Calculated properties

Au5Cu [No. 164] by r²SCAN → density of states within about 0.2 eV of the Fermi energy 0.276 states/eV per atom, free-carrier plasma energy averaged over all directions 8.639 eV, bare in-plane plasma frequency ωp,ab 8.966 eV, unscreened plasma frequency along c 7.944 eV, orientationally averaged ρλ figure of merit 8.747 10⁻¹⁶ Ω m², in-plane ρλ product 8.170 10⁻¹⁶ Ω m²
YNiSiN [No. 129] by LDA → density of states within about 0.2 eV of the Fermi energy 0.348 states/eV per atom
MgMnP [No. 129] by PBEsol+SOC → density of states within about 0.2 eV of the Fermi energy 0.394 states/eV per atom, largest on-site spin moment 2.049 Bohr magnetons, maximum absolute site-resolved orbital moment m_orb 0.014 Bohr magnetons
Ti3Si [No. 63] by r2SCAN+rVV10 → density of states within about 0.2 eV of the Fermi energy 0.864 states/eV per atom
CaAlSb [No. 139] by r²SCAN → density of states within about 0.2 eV of the Fermi energy 0.443 states/eV per atom
FeCr2S4 [No. 12], -0.8% (001) biaxial strain by OFR2 → density of states within about 0.2 eV of the Fermi energy 0.654 states/eV per atom
B2 VRu [Pm-3m], +3% biaxial strain in the (110) plane, other dimensions held by HSE → density of states within about 0.2 eV of the Fermi energy 1.199 states/eV per atom, mean magnitude of the group velocity on the Fermi surface 3.902 10⁵ m/s, energy relative to the unstrained structure 38.57 meV/atom, mean in-plane stress (negative in compression) 14.91 GPa
YGdAl4 [F-43m] by WC → density of states within about 0.2 eV of the Fermi energy 0.579 states/eV per atom, spin polarization near EF -21.66 %, largest on-site spin moment 7.121 Bohr magnetons
B2Al3P3Sb2 [R3m] by LDA → density of states within about 0.2 eV of the Fermi energy 0.124 states/eV per atom
Mn5SbAs4 [Immm] by HSE → density of states within about 0.2 eV of the Fermi energy 0.239 states/eV per atom, spin polarization near EF 72.93 %, largest on-site spin moment 4.380 Bohr magnetons
ordered LaZnAl2Si0.5Ge0.5 [No. 38] by optB86b-vdW → density of states within about 0.2 eV of the Fermi energy 0.520 states/eV per atom
MoN [P63/mmc], -0.75% uniaxial strain along [0001] by HSE12 → density of states within about 0.2 eV of the Fermi energy 0.250 states/eV per atom, energy relative to the unstrained structure 1.183 meV/atom, uniaxial stress (tension positive) -5.755 GPa
Sc3Cu2Sn3 [No. 189] by AM05 → density of states within about 0.2 eV of the Fermi energy 0.655 states/eV per atom
MnCo [Pmma], +0.5% biaxial strain in the (001) plane by mBEEF → density of states within about 0.2 eV of the Fermi energy 0.782 states/eV per atom, mean magnitude of the group velocity on the Fermi surface 3.302 10⁵ m/s, energy relative to the unstrained structure 0.817 meV/atom, mean in-plane stress (negative in compression) 2.969 GPa
TaMo2S5Se [No. 156] by LDA → density of states within about 0.2 eV of the Fermi energy 0.268 states/eV per atom
Cu3Sb [P63/mmc] by WC → density of states within about 0.2 eV of the Fermi energy 0.273 states/eV per atom
Mo2CuC [No. 194] by MS-B86bl → density of states within about 0.2 eV of the Fermi energy 0.504 states/eV per atom
TaTiNbAu [No. 99], same cell size and shape as HfTiNbAu by AM05 → density of states within about 0.2 eV of the Fermi energy 0.987 states/eV per atom, mean magnitude of the group velocity on the Fermi surface 3.346 10⁵ m/s
WP [No. 194], hexagonal wurtzite as starting point by LDA → density of states within about 0.2 eV of the Fermi energy 0.949 states/eV per atom, mean magnitude of the group velocity on the Fermi surface 4.030 10⁵ m/s
SnNbS3Se [P3m1] by LDA → density of states within about 0.2 eV of the Fermi energy 0.414 states/eV per atom
CuInTe2 [No. 160] by MS-B86bl → density of states within about 0.2 eV of the Fermi energy 0.119 states/eV per atom
AlLa2 [No. 15] by MS2 → density of states within about 0.2 eV of the Fermi energy 1.123 states/eV per atom
Cr2Mn [No. 63], +1.6% (010) biaxial strain by GGA-PBEsol → density of states within about 0.2 eV of the Fermi energy 1.236 states/eV per atom, energy relative to the unstrained structure 7.917 meV/atom, mean in-plane stress (negative in compression) 7.135 GPa
ScInC [R-3m] by GGA-PBEsol (remark: doubtful: the cells may differ in a second way, such as a distortion that only some of them made, so their differences needn't come from the stated change) → density of states within about 0.2 eV of the Fermi energy 0.295 states/eV per atom, free-carrier plasma energy averaged over all directions 4.011 eV, bare in-plane plasma frequency ωp,ab 4.034 eV, unscreened plasma frequency along c 3.965 eV, orientationally averaged ρλ figure of merit 18.51 10⁻¹⁶ Ω m², in-plane ρλ product 18.55 10⁻¹⁶ Ω m²
BiInSb2Se6 [No. 44] by rVV10 (remark: doubtful) → density of states within about 0.2 eV of the Fermi energy 0.434 states/eV per atom
RuPd2NiGe2 [P-4m2], +1.5% uniaxial strain along [001], other dimensions held by HSE → density of states within about 0.2 eV of the Fermi energy 0.471 states/eV per atom
NiGeSb [R-3m], on the lattice of NiSnSb by GGA-PBEsol → density of states within about 0.2 eV of the Fermi energy 0.611 states/eV per atom, free-carrier plasma energy averaged over all directions 5.610 eV, bare in-plane plasma frequency ωp,ab 5.453 eV, unscreened plasma frequency along c 5.912 eV, orientationally averaged ρλ figure of merit 10.58 10⁻¹⁶ Ω m², in-plane ρλ product 11.11 10⁻¹⁶ Ω m²
Nb4CN3 [P2/m] by r2SCAN+SOC → density of states within about 0.2 eV of the Fermi energy 0.329 states/eV per atom
AgCo7 [No. 123] by r2SCAN+rVV10 → density of states within about 0.2 eV of the Fermi energy 0.710 states/eV per atom, spin polarization near EF -66.50 %, largest on-site spin moment 1.964 Bohr magnetons
Ti3ReAu2 [P4/mmm] by PBEsol+SOC → density of states within about 0.2 eV of the Fermi energy 0.820 states/eV per atom, largest on-site spin moment 0.682 Bohr magnetons, maximum absolute site-resolved orbital moment m_orb 0.025 Bohr magnetons
Ca2CdAl7 [No. 99] by GGA-PBEsol → density of states within about 0.2 eV of the Fermi energy 0.220 states/eV per atom, isotropic shear modulus μ (Hill approximation) 32.76 GPa, Hill-averaged Young's modulus 83.00 GPa, elastic stiffness constant C11 87.03 GPa, elastic stiffness constant C12 44.77 GPa, elastic stiffness constant C13 34.25 GPa
NbNi6Al [No. 187] by HSE → density of states within about 0.2 eV of the Fermi energy 0.205 states/eV per atom